PBEsol on HSE06 geometries gives Al at the Si position adjacent to Al at the Si position in sinoite (disilicon dinitride oxide) (charge +1, spin 3/2, about C1 symmetry, nucleus: N with 1 Si at 1.74 Å and 2 Al at 1.86 to 1.88 Å, with the most spin) (remark: not a gapped ground state in this method) an isotropic ¹⁴N hyperfine coupling a of 5.30 MHz, an axial ¹⁴N hyperfine coupling b (A∥ = a + 2b) of 9.63 MHz, a quadrupole coupling eQVzz/h of ¹⁴N of 3.91 MHz and a net spin on the atom (in its Voronoi cell) of 0.692 electrons.
rev-vdW-DF2//r²SCAN+rVV10 predicts that the etch step *In + *AsH2 + HBr(g) → *In-Br + AsH3(g) (HBr turning AsH2 into AsH3; once the site has reacted with 2 HBr) on bare InAs(110) (1.57 nm² cell) (remark: not checked against measurements; a higher saddle may lie on the way; a lower path may exist; the saddle covers only a later part of the step; the saddle covers only part of the step) has a reverse barrier (from the adsorbed products) of 0.47 eV.
ωB97M-V//ωB97X-D3(BJ) predicts that the gas-phase dissociative electron attachment e⁻ + Se(tBu)2 → Se(tBu)⁻ + tBu (remark: not checked against measurements) has a thermochemical threshold energy at 0 K of 0.48 eV.
ωB97M-V/C-PCM//B3LYP-D4 gives the aqueous cleavage of the Si-O bond of Si(CH=CH2)(CH3)2-OSiH3 (a cluster model of a silylated oxide or low-k film) by HF2⁻ (3 further explicit waters, etchant at 1 mol/L, associative path) (remark: this method missed its lab check) a Gibbs energy of the reactant complex relative to the separated reactants (25 °C) of 35.2 kJ/mol, a Gibbs energy of the first transition state relative to the separated reactants (Si-F forms and 2 H transfers, 25 °C) of 83.0 kJ/mol, a Gibbs energy of the intermediate relative to the separated reactants (adduct, 25 °C) of 75.4 kJ/mol, a Gibbs energy of the second transition state relative to the separated reactants (Si-O breaks and H transfer, 25 °C) of 78.2 kJ/mol and a Gibbs energy of the product complex relative to the separated reactants (25 °C) of 39.2 kJ/mol.
HSE06 on r²SCAN geometries predicts that an O atom (bonded to 4 In; to 3 In without the defect; 3.16 Å from the defect) at an O vacancy with one H 2.9 Å away (charge -1; as H on metal; the missing O was bonded to 2 Ga and 1 Zn; the metals nearest to the vacant site are In at 2.1 Å, In at 2.1 Å, Zn at 2.2 Å, Zn at 3.3 Å and Ga at 3.4 Å) in amorphous phase of In-Ga-Zn-O with 2:1:2 cation stoichiometry (remark: such values missed their lab check; a learned potential made the glass; it may ionize in a larger cell; metals trap two of the electrons, and in HSE06 such forms are almost never as stable as charge +1; includes a lasting rearrangement of the glass) has a quadrupole coupling C_Q of ¹⁷O of 3.04 MHz.
RPBE ΔSCF on r²SCAN+rVV10 geometries gives a surface Pd atom (bonded to 9 Pd, and to O of the adsorbate; level with the adsorbate-free surface's top heavy atom) beside intact adsorbed hexafluoroacetylacetone (enol) on pristine palladium (111) substrate (coverage 0.95 per nm²) (remark: its lab check passed, but had no case like this) a core-level Pd 3d5/2 binding energy (from the Fermi level, calibrated to one measured line) of 335.10 eV and a core-level Pd 3d5/2 binding-energy shift (relative to the substrate's own line) of 0.02 eV.
r²SCAN-D4//ωB97X-D3(BJ) gives the gas-phase abstraction Cu(dmap)2 + OH → Cu(CH3N(CH3)CHCH(CH3)O)(dmap) + H2O (dmap: 1-dimethylamino-2-propoxide) (remark: the same calculation in ωB97M-V missed its lab check on transition metals' reaction enthalpies) a reaction enthalpy at 298 K of -170.6 kJ/mol.
r²SCAN on r²SCAN+rVV10 geometries gives a surface Mo atom (bonded to 10 Mo, and to C of the adsorbate; level with the adsorbate-free surface's top heavy atom; one of 3 alike) beside reacted ZnMe2 (split into CH3Zn (on Mo) and CH3 (on Mo)) on pristine molybdenum (110) substrate (coverage 0.89 per nm²) (remark: other products may be lower) a Bader charge of Mo (ground state) of 0.13 e, a Bader charge of Mo (with the core hole, counting its charge) of -0.31 e and a range of the initial-state Mo 3d5/2 shifts over the like atoms (highest less lowest) of 0.06 eV.